DFT results

crystal & case & method & remark & result \\
\hline
baddeleyite (zirconium oxide) & complex of O-site C and Zr-site Mg, minimum-energy configuration at every charge state & HSE06 hybrid DFT & not checked against measurements & lowest principal value of the elastic dipole (positive if it expands the crystal) (charge +4, Fermi level at the valence band top) 7.9 eV; middle principal value of the elastic dipole (positive if it expands the crystal) (charge +4, Fermi level at the valence band top) 15.9 eV; highest principal value of the elastic dipole (positive if it expands the crystal) (charge +4, Fermi level at the valence band top) 26.6 eV \\
monoclinic hafnium dioxide & complex of Hf-site Sc and the H interstitial, minimum-energy configuration at every charge state & HSEsol & the supercell may bias an open shell's anisotropy; not checked against measurements & lowest principal value of the elastic dipole (positive if it expands the crystal) (charge +1, Fermi level at the valence band top) -3.2 eV; middle principal value of the elastic dipole (positive if it expands the crystal) (charge +1, Fermi level at the valence band top) 0.0 eV; highest principal value of the elastic dipole (positive if it expands the crystal) (charge +1, Fermi level at the valence band top) 6.0 eV \\
wurtzite aluminium nitride & complex of Al-site Ti and Al-site Zn, minimum-energy configuration at every charge state & DD-r²SCAN & not checked against measurements & lowest principal value of the elastic dipole (positive if it expands the crystal) (charge -1, Fermi level at the valence band top) 1.9 eV; middle principal value of the elastic dipole (positive if it expands the crystal) (charge -1, Fermi level at the valence band top) 17.8 eV; highest principal value of the elastic dipole (positive if it expands the crystal) (charge -1, Fermi level at the valence band top) 18.7 eV \\